DFT results

InGa₄Al₃As₈ (#6), Cd on the Ga site (CdGa) (site 4 of 4), 1 out of 16; r2SCAN+D3(BJ) (remark: doubtful); energy of substitution: 1.21 eV